Calculated properties

We ran DFT-PBEsol on the (100) surface of SrScSn (space group P4/nmm) (11.9 Å film) and found that its density of states within about 0.2 eV of the Fermi level is 1.407 states/eV per atom. We ran SCAN on P substituting for N (site 1 of 3) in W2Mo3N5 (space group P-6m2) (6.67% P) and found that its density of states within about 0.4 eV of the Fermi level is 0.469 states/eV per atom. We ran DFT-r2SCAN on the (101) face of tetragonal PtNi5 (space group P4/mmm, #123) (film thickness 12.5 Å) and found that its mean distance to the nearest neighbour is 2.429 Å, its distance between the film's outermost nuclei is 11.32 Å and its shortest distance between two atoms is 2.379 Å. When a slab model of the (110) surface of NbMnCoGa (ca. 10 Å thick, outermost cobalt exchanged for iron) is calculated with DFT-r2SCAN (remark: doubtful), the work function is 4.45 eV. When the (010) face of orthorhombic IrPTe (space group Pca21, #29) (film thickness 18.2 Å) is calculated with DFT-PBEsol, the electron affinity is 4.41 eV. We ran HISS on the (001) face of orthorhombic CaIrGa4 (space group Pmma, #51) (film thickness 6.9 Å) and found that its density of states within about 0.2 eV of the Fermi level is 0.717 states/eV per atom. We ran DFT-PBEsol on tetragonal Ba2Au5SbAs2 (space group P-4m2, #115) (remark: doubtful: the cell and its end members may not have kept one structure) and found that its energy of mixing from Ba2Au5As3 and Ba2Au5Sb3 in the P-4m2 structure is 20.36 meV/atom. When the neutral Hf vacancy in tetragonal HfZr2CrN4 (space group I-4m2, #119) (periodic cell with 32 atoms) is calculated with DFT-PBEsol (remark: doubtful), the net spin moment of the cell is 10.04 μB. We ran DFT-PBEsol on SnC7 (space group P-43m) and found that its calculated band gap is 1.32 eV. We ran DFT-r2SCAN on As substituting for Se (site 2 of 3) in Cd3Se2Te (space group Fdd2) (1 in 8) and found that its substitution energy is 2.08 eV. We ran r²SCAN+SOC on the (001) face of orthorhombic ZrPtGe (space group Pnma, #62) (film thickness 11.5 Å) and found that its surface energy is 2.18 J/m². When a slab model of the (101) surface of MgZr2Au3 (thickness ≈ 12 Å, indexed as {301} in the underlying tetragonal cell, Ag substituted for the outermost Au) is calculated with DFT-r2SCAN, the work function is 3.79 eV. When the (101) surface of Ti4MoN4 (space group I4/m) (10.7 Å film) is calculated with r²SCAN+SOC, the work function is 2.98 eV. We ran DFT-r2SCAN on tetragonal MgHg4S4Te (space group I-4m2, #119) and found that its lattice constant a is 4.278 Å, its lattice constant c is 29.59 Å, its density is 6.639 g/cm³, its mean distance to the nearest neighbour is 2.572 Å and its mean distance from S to its 4 nearest neighbours is 2.556 Å. We ran rev-vdW-DF2 on tetragonal In5NAs4 (space group I-4, #82) and found that its calculated gap between filled and empty levels is 0.000 eV. We ran DFT-r2SCAN on rhombohedral Ta2W3 (space group R-3m, #166) and found that its density of states within about 0.2 eV of the Fermi level is 0.399 states/eV per atom. When orthorhombic CoZnSn (space group Ama2, #40) is calculated with MACE-MPA-0 (machine-learned potential), the formation energy is -0.07 eV per atom. We ran DFT-HSE06 on hexagonal Hf6GaBi2 (space group P-62m, #189) and found that its volume is 22.0 Å³ per atom. We ran DFT-r2SCAN on the (100) face of tetragonal FeIrPt6 (space group I4/mmm, #139) (film thickness 3.9 Å) and found that its density of states within about 0.2 eV of the Fermi level is 1.290 states/eV per atom and its spin polarisation near the Fermi level is -2.22 %. When TaRh (space group P4/mmm) is calculated with DFT-PBEsol, the lowest optical phonon at the zone centre (negative if imaginary) is 139.1 cm⁻¹. We ran DFT-r2SCAN on the (100) face of tetragonal CaIr2SiGe (space group P4/nmm, #129) (film thickness 8.3 Å) and found that its work function is 4.15 eV. We ran r²SCAN+D4 on the (110) surface of Cd2OSe (space group I-42d) (7.9 Å film) and found that its electron affinity is 4.66 eV. When orthorhombic Ta5WMo6 (space group Immm, #71) is calculated with PET-OMat-S (machine-learned potential), the formation energy is -0.17 eV per atom. When the neutral O vacancy (site 4 of 4) in tetragonal BaSr2Ti3O9 (space group P4/mmm, #123) (periodic cell with 30 atoms) is calculated with PBE0 (remark: doubtful: the moment doesn't fit the electron count, so bands are partly filled on this k-mesh), the calculated widest gap near the Fermi level is 2.315 eV, the calculated gap between filled and empty levels is 0.000 eV, the net spin moment of the cell is 1 μB and the largest spin moment on one atom is 0.208 μB. When a Cd-on-Al substitution (next to 6 Al and 6 W) in hexagonal Ti2W2AlC3 (space group P-6m2, #187) (12.5% Cd substitution) is calculated with r²SCAN+rVV10 (remark: doubtful: the cells may differ in a second way, such as a distortion that only some of them made, so their differences needn't come from the stated change), the density of states within about 0.4 eV of the Fermi level is 0.436 states/eV per atom. When a S-on-P substitution (next to 3 Nb and 3 Ti) in trigonal TiNb3C2P2 (space group P3m1, #156) (1 in every 8 substituted) is calculated with DFT-PBEsol, the substitution energy is -0.53 eV. We ran rev-vdW-DF2 on monoclinic ZrTeSe4 (space group P2/m, #10) and found that its volume is 26.8 Å³ per atom. We ran DFT-HSE06 on an Au-on-Rh substitution (5-fold site) in tetragonal La2Rh3ZnSi4 (space group P-4m2, #115) (1 in every 12 substituted) and found that its substitution energy is 0.90 eV. We ran DFT (LDA) on an Al-on-Mg substitution in tetragonal MgNi4P2 (space group P42/mnm, #136) (1 in every 4 substituted) and found that its density of states within about 0.4 eV of the Fermi level is 0.522 states/eV per atom. When an atomically thin sheet of monoclinic ScSbS3 (space group P21/m, #11) (1L) is calculated with EV93, the ionization energy is 5.34 eV. When monoclinic Sn2PtS5Se (space group Cm, #8) is calculated with DFT-PBEsol, the electron effective mass is 0.74 electron masses. We ran BEEF-vdW on orthorhombic Ca3Zn3Cd (space group Imm2, #44) and found that its volume is 26.7 Å³ per atom.